Computed values

Within binary-encounter-Bethe (BEB) theory on Hartree-Fock orbitals with an ωB97M-V threshold, gaseous OsH2 (name: osmium dihydride) (remark: not checked against measurements; Hartree-Fock's electronic state may differ from DFT's) is found to have an electron-impact ionisation rate coefficient for Maxwellian electrons at kT = 2 eV of 3.9e-16 m³/s, an electron-impact ionisation rate coefficient for Maxwellian electrons at kT = 3 eV of 2.7e-15 m³/s, an electron-impact ionisation rate coefficient for Maxwellian electrons at kT = 5 eV of 1.5e-14 m³/s and an electron-impact ionisation rate coefficient for Maxwellian electrons at kT = 10 eV of 6.5e-14 m³/s.